DFT results

formula & symmetry & method & plasma energy of the free electrons [eV] \\
\hline
Y3Cu2Si4 & P-62m & r²SCAN, from the optical spectrum & 3.38 \\